Simulation summary

HSE06 hybrid DFT run on CdKFr2F6 (space group I4/m), F-site S (S_F) (site 1 of 2), 1/18 substitution (remark: doubtful: the average over energy may be far from the value at the Fermi level itself, and can even change the other way) finished: N(E) within ~0.4 eV of EF = 0.451 states/eV per atom
vdW-DF2 run on AlGa5N2As4 (space group Cm), As-site Bi (Bi_As) (site 4 of 4), 1/12 substitution finished: N(E) within ~0.4 eV of EF = 0.056 states/eV per atom